compound  space group  system  functional  remark  result
InSc₂N₃  #71  (001) surface plane, film 14.4 angstroms in thickness  DFT (LDA)  -  electron affinity 3.79 eV
InScN₂  #12  -  MACE-MPA-0 (machine-learned potential)  without LO-TO splitting  maximum zone-center phonon frequency (no LO-TO splitting) 541 1/cm
BaNCSCl  P21/m  (010) surface, 9.2 Å film  DFT-PBEsol  -  E_vac − E_VBM 5.71 eV
TaMo4  Fmmm  (010) surface, 6.8 Å film  DFT-PBE  -  average nearest-neighbour interatomic distance 2.705 Å; extent of the slab's atomic coordinates along the surface normal 4.712 Å; shortest interatomic distance 2.672 Å